Computed values

* CoAcAsO6 (C2, monoclinic): r2SCAN+U electron density of states mass 10 m_e, effective density of conduction states at 300 K 7.9e+20 per cm³, distance to the next conduction band of its spin 0.19 eV, hole mass 4.6 m_e, hole density of states mass 4.6 m_e, effective density of valence states at 300 K 2.4e+20 per cm³
* Mg-Pt-Al compound MgPt4Al3 (Pmma, orthorhombic): DFT (r2SCAN) width of hyperbolic range 0.00 eV, mean interband ε2 from 800 to 2500 nm 39
* Sr2Cu2Sn3 (Cmcm): DFT (r2SCAN) colour CIELAB (L*) 78, colour CIELAB (a*) -3, colour CIELAB (b*) 2, colour CIELAB (C*) 4
* Rh-Cu compound RhCu3 (C2/m, monoclinic): DFT (r2SCAN) electrons per atom (filled shells, Rh 4d) 8.5, band centre from the Fermi level (filled shells, Rh 4d) -2.56 eV, electrons per atom (filled shells, Cu 3d) 9.8, band centre from the Fermi level (filled shells, Cu 3d) -2.86 eV